DFT (r2SCAN) run on Hf3AlN (Cmcm) finished: mass per unit volume = 11.52 g/cm³, E_hull (compound itself excluded from the hull) = -35 meV per atom, cohesive energy = 6.55 eV atom⁻¹, DOS at the Fermi level = 0.46 per eV per atom; vs observed: Hf3AlN (phase not stated): density = 11.2 g/cm³ (ceramic)
DFT (r2SCAN) run on titanium iron antimonide (Ti4Fe5Sb4) (P-43m, No. 215) finished: mass per unit volume = 7.37 g/cm³, E_hull (compound itself excluded from the hull) = 69 meV per atom, cohesive energy = 4.30 eV atom⁻¹, DOS at the Fermi level = 0.48 per eV per atom
DFT (r2SCAN) run on U-Co-Ga compound UCo15Ga16 (Fm-3m, No. 225) finished: mass per unit volume = 9.36 g/cm³, E_hull (compound itself excluded from the hull) = 112 meV per atom, cohesive energy = 3.91 eV atom⁻¹, DOS at the Fermi level = 0.31 per eV per atom
DFT (r2SCAN) run on HfTaNb4Ge6Sb5Te (P4mm) finished: mass per unit volume = 9.01 g/cm³, cohesive energy = 4.73 eV atom⁻¹, DOS at the Fermi level = 0.277 per eV per atom
DFT (LDA) run on CsRbMo3Tc3Sb3Se3 (P21/m, No. 11) finished: mass per unit volume = 6.72 g/cm³, E_hull (compound itself excluded from the hull) = 64 meV per atom
DFT (r2SCAN) run on CmGa15As16 (I-43m) finished: mass per unit volume = 5.50 g/cm³, E_hull (compound itself excluded from the hull) = 74 meV per atom, cohesive energy = 3.34 eV atom⁻¹
DFT (r2SCAN) run on MoOsC (P63mc) finished: mass per unit volume = 14.11 g/cm³, E_hull (compound itself excluded from the hull) = 191 meV per atom, cohesive energy = 7.04 eV atom⁻¹, DOS at the Fermi level = 0.26 per eV per atom
DFT (r2SCAN) run on molybdenum cobalt boride (MoCoB) (Pnma, No. 62) finished: mass per unit volume = 9.11 g/cm³, E_hull (compound itself excluded from the hull) = 5 meV per atom, cohesive energy = 5.90 eV atom⁻¹, DOS at the Fermi level = 0.26 per eV per atom
DFT (r2SCAN) run on Tm-Mg compound TmMg2 (Cmcm, No. 63) finished: mass per unit volume = 4.81 g/cm³, DOS at the Fermi level = 0.563 per eV per atom
DFT (r2SCAN) run on Co5Ga4Sb2 (C2/m) finished: mass per unit volume = 8.21 g/cm³, cohesive energy = 3.73 eV atom⁻¹, DOS at the Fermi level = 0.409 per eV per atom
r2SCAN+rVV10 run on lanthanum rhenium boride (LaReB4) (Pbam, No. 55) finished: mass per unit volume = 9.05 g/cm³, E_hull (compound itself excluded from the hull) = 65 meV per atom, cohesive energy = 6.74 eV atom⁻¹, DOS at the Fermi level = 0.20 per eV per atom
r2SCAN+rVV10 run on cesium hafnium telluride (CsHfTe2) (R-3m, No. 166) finished: mass per unit volume = 7.02 g/cm³, E_hull (compound itself excluded from the hull) = 71 meV per atom, cohesive energy = 4.17 eV atom⁻¹, DOS at the Fermi level = 0.50 per eV per atom
r2SCAN+rVV10 run on CsNi4Rh4Zn2As4 (P4/mmm, No. 123) finished: mass per unit volume = 8.09 g/cm³, E_hull (compound itself excluded from the hull) = 99 meV per atom, cohesive energy = 4.34 eV atom⁻¹, DOS at the Fermi level = 0.43 per eV per atom
DFT (r2SCAN) run on Hf2Rh5Ga (Pbam) finished: mass per unit volume = 12.96 g/cm³, E_hull (compound itself excluded from the hull) = -67 meV per atom, cohesive energy = 6.29 eV atom⁻¹, DOS at the Fermi level = 0.55 per eV per atom
DFT (r2SCAN) run on Ga2AlGe3As3O18 (P312, No. 149) finished: mass per unit volume = 5.92 g/cm³, E_hull (compound itself excluded from the hull) = 61 meV per atom, cohesive energy = 4.75 eV atom⁻¹
DFT (r2SCAN) run on Li-Tl compound Li2Tl (P6/mmm, No. 191) finished: mass per unit volume = 6.35 g/cm³, E_hull (compound itself excluded from the hull) = 38 meV per atom, cohesive energy = 1.98 eV atom⁻¹, DOS at the Fermi level = 0.29 per eV per atom
DFT (r2SCAN) run on thallium niobium oxide (TlNbO3) (P1, No. 1) finished: mass per unit volume = 7.51 g/cm³, E_hull (compound itself excluded from the hull) = -31 meV per atom, cohesive energy = 5.71 eV atom⁻¹
r2SCAN+U run on Ba2Sr2Ni7GaV8O32 (P1, No. 1) finished: mass per unit volume = 4.91 g/cm³, E_hull (compound itself excluded from the hull) = 23 meV per atom
r2SCAN+rVV10 run on Li-Rh-Cd-Sn compound LiRhCdSn (P63mc, No. 186) finished: mass per unit volume = 8.08 g/cm³, E_hull (compound itself excluded from the hull) = 124 meV per atom, cohesive energy = 3.36 eV atom⁻¹, DOS at the Fermi level = 0.38 per eV per atom
DFT (r2SCAN) run on ScNbSi2O8 (I-4m2) finished: mass per unit volume = 4.29 g/cm³, E_hull (compound itself excluded from the hull) = 44 meV per atom, cohesive energy = 6.69 eV atom⁻¹
DFT (r2SCAN) run on lanthanum silicide (La3Si2) (P4/mbm, No. 127) finished: mass per unit volume = 5.55 g/cm³, E_hull (compound itself excluded from the hull) = 12 meV per atom, cohesive energy = 4.93 eV atom⁻¹, DOS at the Fermi level = 0.80 per eV per atom; vs observed: density = 5.633 g/cm³ (X-ray)
DFT (r2SCAN) run on ScZr4Ge3 (I4/mcm) finished: mass per unit volume = 6.66 g/cm³, E_hull (compound itself excluded from the hull) = 68 meV per atom, cohesive energy = 5.62 eV atom⁻¹, DOS at the Fermi level = 0.55 per eV per atom
DFT (r2SCAN) run on TaRh (P4/mmm) finished: mass per unit volume = 15.11 g/cm³, E_hull (compound itself excluded from the hull) = 23 meV per atom, cohesive energy = 7.16 eV atom⁻¹, DOS at the Fermi level = 0.71 per eV per atom
DFT (r2SCAN) run on scandium antimonide (Sc3Sb4) (P4/nmm, No. 129) finished: mass per unit volume = 5.79 g/cm³, E_hull (compound itself excluded from the hull) = 118 meV per atom, cohesive energy = 4.01 eV atom⁻¹, DOS at the Fermi level = 0.41 per eV per atom